Calculated properties

We ran HSE06-D3(BJ)//r2SCAN+rVV10 on bis(cyclopentadienyl)ruthenium adsorbed on Si-CH3-terminated amorphous SiO2 (4.1 groups per nm²) (1.45 nm² periodic slab model) (remark: not checked against measurements; one patch of a glass that a learned potential made; the slab may have a lower form) and found that its energy of molecular adsorption, with negative values meaning bound is -0.62 eV. When HfCl4 adsorbed on a full inhibitor layer of acetylacetone (enol) (bound by Hacac + OH* → C5H7O2* + H2O; 3.3 per nm²), less one molecule per cell, on amorphous HfO2 with 6.7 OH per nm² (1.19 nm² cell) is calculated with HSE06-D3(BJ)//r2SCAN+rVV10 (remark: not checked against measurements; one patch of a glass that a learned potential made), the energy of molecular adsorption, with negative values meaning bound is -1.52 eV. When H2 adsorbed on disordered RuO2 layer on Ru(0001), with 3.8 OH per nm² (a model of ruthenium's native oxide), carrying the product of MoCl5 → MoCl4* + Cl* (1.57 nm² periodic slab model) is calculated with rev-vdW-DF2//r2SCAN+rVV10 (remark: not checked against measurements; a structure isn't fully relaxed; its electronic state is in doubt; one patch of a glass that a learned potential made; the precursor's own reaction is doubtful), the energy of molecular adsorption, with negative values meaning bound is -0.05 eV. We ran rev-vdW-DF2//r2SCAN+rVV10 on tricarbonyl(trimethylenemethane)ruthenium adsorbed on a full inhibitor layer of bis(dimethylamino)dimethylsilane (bound by SiMe2(NMe2)2 → SiC4H12N* + C2H6N*; 1.3 per nm²) on bare (001) face of TiSi2 in the C54 structure (Strukturbericht notation) (1.57 nm² periodic slab model) (remark: not checked against measurements; includes a rearrangement of the surface; the adsorbed molecule has taken so much charge that it has all but reacted; the slab has a lower form) and found that its energy of molecular adsorption, with negative values meaning bound is -1.40 eV. When H2 adsorbed on amorphous Al2O3 with 7.2 OH per nm², carrying the product of O-H* + Ru(EtCp)(NC4H4) → O-Ru(EtCp)* + pyrrole (1.11 nm² cell) is calculated with HSE06-D3(BJ)//r2SCAN+rVV10 (remark: not checked against measurements; one patch of a glass that a learned potential made; the precursor's own reaction is doubtful; the reference surface relaxed to a lower form; the slab has a lower form), the energy of molecular adsorption, with negative values meaning bound is -0.28 eV. When tetrakis(tert-butoxo)hafnium adsorbed on a-Si2N2O with NH2, OH and NH surface densities of 1.7, 3.4 and 3.4 nm⁻² (1.18 nm² periodic slab model) is calculated with HSE06-D3(BJ)//r2SCAN+rVV10 (remark: not checked against measurements; a lower, reacted state exists; crowded by its periodic images; one patch of a glass that a learned potential made; the slab has a lower form), the energy of molecular adsorption, with negative values meaning bound is -1.33 eV. We ran r2SCAN+rVV10 on (cyclopentadienyl)tris(dimethylamido)hafnium adsorbed on a full inhibitor layer of ethanethiol (bound by EtSH → C2H5S* + ½ H2; 6.1 per nm²) on bare W(110) (1.48 nm² cell) (remark: not checked against measurements) and found that its energy of molecular adsorption, with negative values meaning bound is -0.57 eV. When RuO4 adsorbed on a full inhibitor layer of isopropanol (bound by iPrOH → C3H7O* + ½ H2; 3.4 per nm²), less one molecule per cell, on bare Cu(111) surface (1.48 nm² periodic slab model) is calculated with optB88-vdW//r2SCAN+rVV10 (remark: not checked against measurements; the inhibitors move aside, over an unknown barrier), the energy of molecular adsorption, with negative values meaning bound is -2.86 eV.